In experiments on P2SnZn (I-42d), the band gap is 1.66 eV (chalcopyrite, at Γ). DFT (PBEsol) gives chalcopyrite P2SnZn a calculated smallest direct gap of 0.811 eV.

PBE+D3(BJ) predicts that neutral sulfur on the tungsten site (SW) in 3R-S2W (#160) (36-atom supercell) has a mean outward shift of the defect site's first shell of neighbours of 0.039 Å and a largest shift of a host atom of 0.083 Å.

Experimentally, AlAs (zincblende, F-43m) has a smallest direct gap of 3.0 eV. HSE06 hybrid DFT predicts that wurtzite AlAs (P63mc) has a calculated smallest direct gap of 2.527 eV.

DFT (PBEsol) gives neutral tantalum on the niobium site (TaNb) in hexagonal Ta2NbN3 (tantalum niobium nitride) (#190) (36-atom supercell) a density of states within about 0.4 eV of the Fermi level of 0.114 states/eV per atom.